DFT results

DFT (LDA) predicts that the (100) surface of Sc2ZrO (Cmmm) (9.5 Å film) has a calculated band gap of 0.0 eV.

rev-vdW-DF2 gives YZn2Ge2 (Cmcm, #63) a calculated band gap of 0.0 eV.

r2SCAN+rVV10 gives Sc2MnRh3(100) (Cmmm, #65) (4.4 Å thick film) a calculated band gap of 0.0 eV.

DFT (LDA) gives CdHgZn8S2Te8 (Cm, #8) a calculated band gap of 0.0 eV.

DFT-HSE06 predicts that the (101) surface of RhPd5 (P4/mmm) (8.0 Å film) has a calculated band gap of 0.0 eV.

DFT (LDA) predicts that Pt2Pd(110) (I4/mmm, #139) (9.8 Å thick film) has a calculated band gap of 0.0 eV.

DFT-r2SCAN gives VMo3Ge8 (Immm, #71) a calculated band gap of 0.0 eV.

DFT-HSE06 predicts that CaAl2O4 (P21/m) has a calculated band gap of 6.9 eV.